DFT-r2SCAN predicts that CuAl4O8H3 in P-6m2 has a ΔE vs. competing phases of 26 meV/atom.